DFT results

| formula | symmetry | system | method | remark | result |
|---|---|---|---|---|---|
| Be5MnTe6 | Cm | - | GGA-PBEsol | - | bulk modulus 57 GPa |
| (110)-oriented Ni2PdCo surface | P4/mmm | 5.4 Å film | vdW-DF2 | - | net moment 0.87 μB per atom |
| Zn2HgS2Se | R3m | - | GGA-PBEsol | - | bulk modulus 65 GPa |
| InTa4C3 | P63/mmc | - | r²SCAN | - | energy of formation -0.64 eV per atom |
| Sr3AsBi | Pmmn | - | PET-MAD-S 1.6 (machine-learned potential) | - | volume 36.5 Å³ per atom |
| Co6Rh3IrRu4 | Pm | - | PET-OMat-S (machine-learned potential) | - | volume 12.9 Å³ per atom |
| ordered TaMoS2.5Se1.5 | P3m1 | - | MVS | - | density of states within about 0.4 eV of the Fermi level 0.338 states/eV per atom |
| SnCdCu2Te4 | I-42m | Tl_{Cd} center, 1 in 5 | r²SCAN | - | theoretical gap between filled and empty levels 0.000 eV |
| Al3Ga2Sc3P8 | Cmm2 | V_{Sc} (q = 0) center (site 2 of 2), 32-atom cell | r²SCAN | doubtful: the cell, or its vacuum, may be too small for this result | mean outward shift of the defect site's first shell of neighbours 0.311 Å; largest shift of a host atom 0.740 Å |
| Ni5Pt6P | Immm | - | HSE12s | - | theoretical band gap 0.00 eV |
| Au2YMg | P4/mmm | - | LAK | - | density of states within about 0.4 eV of the Fermi level 0.458 states/eV per atom |
| Ge6SSeTe4 | Pm | neutral Se interstitial, 24-atom cell | r²SCAN | - | largest shift of a host atom 1.318 Å |
| PtIr8 | I4/mmm | O_{i} (q = 0) center, 27-atom cell | r²SCAN+D3(BJ) | - | density of states within about 0.4 eV of the Fermi level 0.926 states/eV per atom |
| BiSnAu2 | - | thin film exposing the (001) face, about 8 Å thick ({10-10} on the underlying hexagonal axes) | TASK | - | work function 4.11 eV |
| ordered ZnGa1.5Al1.25In0.25 | C2/m | - | MACE-MPA-0 (machine-learned potential) | - | volume 17.6 Å³ per atom |
| (100)-oriented Pt2FeW surface | I4/mmm | 7.5 Å film | vdW-DF-C09 | - | density of states within about 0.2 eV of the Fermi level 0.795 states/eV per atom; spin polarisation near the Fermi level -28.82 %; largest spin moment on one atom 2.604 μB |